crystal & space group & theory & electron DOS mass m$_{de}$ [mₑ] & N$_C$ (300 K) [per cm³] & CB1–CB2 separation [eV] & hole effective mass m$_h$* [mₑ] & effective hole mass for density of states calculations [mₑ] & effective density of states for holes at T = 300 K [per cm³] \\
\hline
C$_{14}$H$_{18}$O$_6$ & P$\bar{1}$ & r²SCAN+rVV10 & 4.6 & 2.5e+20 & 0.21 & 10 & 11 & 8.9e+20 \\
MgCdS2 & I41/amd & r²SCAN & 0.42 & 6.9e+18 & 0.00 & 0.61 & 3.3 & 1.5e+20 \\